When the (001) facet of cubic CsO4Cl (slab thickness = 8.1 Å) is calculated with LDA, the calculated minimum vertical band gap is 5.539 eV. We ran PBEsol on the (010) facet of SnCu2Ag [P2_1/m] (slab thickness = 9.0 Å) and found that its electron work function is 4.58 eV. We ran PBEsol on a neutral Ca vacancy (V_Ca) in CuCaP [P6_3/mmc] (24-atom supercell) and found that its electronic DOS in a window of about ±0.4 eV centered on the Fermi energy is 0.221 states/eV per atom. We ran CHGNet 0.3.0 (machine-learned potential) on the (101) facet of thallium gallium telluride [I4/mcm] (slab thickness = 5.3 Å) and found that its γ_surf is 0.03 J/m^2.